Computed values

With revPBE, we obtain for Zn2Al2O5 (P63/mmc) an average electron effective mass of 0.30 m_e.

Calculations on BaPbHf$_{2}$O$_{6}$ (P4/mmm) with PBE (remark: doubtful) yield an average electron effective mass of 0.83 m_e.

Calculations on Al$_{2}$PAs (R3m) with rSCAN yield an average electron effective mass of 0.32 m_e.

With WC, we obtain for a sheet of HfO2 an average electron effective mass of 1.40 m_e.

With LAK, we obtain for Ba$_{2}$ScTaO$_{6}$ (Pmm2) ((010) in-plane biaxial strain of -2%) (remark: doubtful) an average electron effective mass of 0.47 m_e.

Calculations on GaScO$_{3}$ (R3c) (uniaxially strained by +0.8% along [11$\bar{2}$0]) with PBE yield an average electron effective mass of 0.47 m_e.

Calculations on AlNbO$_{4}$ (P$\bar{4}$m2) with mBJ (remark: doubtful) yield an average electron effective mass of 0.93 m_e.

Calculations on Cs$_{2}$LiLuCl$_{6}$ (R$\bar{3}$m) (ε = +2.4% along [11$\bar{2}$0], all other strain components zero) with PBE yield an average electron effective mass of 1.27 m_e.

Calculations on cubic BaZrO$_{3}$ ((001) in-plane biaxial strain of -3%) with AM05 yield an average electron effective mass of 0.46 m_e.

Calculations on paraelectric SrBi$_{2}$Ta$_{2}$O$_{9}$ (I4/mmm) (biaxially strained by -3% in the (001) plane, cell otherwise fixed) with PBEsol yield an average electron effective mass of 0.40 m_e.

As measured, unstrained TiO2 (anatase, I41/amd) has an electron mass of 1 m_e (approximate). Calculations on TiO$_{2}$ (Fd$\bar{3}$m) (biaxially strained by +2.4% in the (001) plane, cell otherwise fixed) with GFN1-xTB (tight binding) yield an average electron effective mass of 1.90 m_e.

With PBEsol, we obtain for a freestanding sheet of Mo$_{2}$SSe$_{3}$ (in-plane strain: -0.8%, biaxial) (remark: doubtful) an average electron effective mass of 0.65 m_e.

Calculations on ScBi2AlO6 (R3) with vdW-DF-C09 yield an average electron effective mass of 1.18 m_e.

With PBE, we obtain for Zr$_{3}$Si$_{5}$C$_{8}$ (P3m1) (uniaxially strained by +2% along [0001]) an average electron effective mass of 0.85 m_e.

With LDA, we obtain for AsSbSeTe2 (R3m) (remark: doubtful: the gap is so narrow that the bands may be inverted) an average electron effective mass of 0.12 m_e.

Calculations on stannite-type Cu$_{2}$ZnSiS$_{4}$ with LDA yield an average electron effective mass of 0.21 m_e.

Calculations on ScLuAl$_{2}$O$_{6}$ (P2$_{1}$/c) with r2SCAN yield an average electron effective mass of 0.55 m_e.

Calculations on Ca$_{2}$ZrPbO$_{6}$ (P4/mmm) with rSCAN yield an average electron effective mass of 0.32 m_e.

With LAK, we obtain for SnO (Pmn21) (-3% biaxial strain in the (010) plane, other dimensions held) an average electron effective mass of 0.31 m_e.

With LDA, we obtain for Ga$_{3}$AlP$_{4}$ (P3m1) (uniaxially strained by +1% along [0001]) an average electron effective mass of 0.28 m_e.

Calculations on HfZrTi2O8 (Cm) (+1.12% shear strain between [010] and [100]) with r2SCAN (remark: doubtful) yield an average electron effective mass of 2.36 m_e.

With PBEsol, we obtain for SnPtS$_{4}$ (P2/m) an average electron effective mass of 0.46 m_e.

With PBEsol+D3(BJ), we obtain for Ga$_{2}$Al$_{4}$PAs$_{5}$ (P3m1) (remark: doubtful) an average electron effective mass of 0.11 m_e.

Calculations on orthorhombic ZnSiN$_{2}$ with r2SCAN yield an average electron effective mass of 0.34 m_e.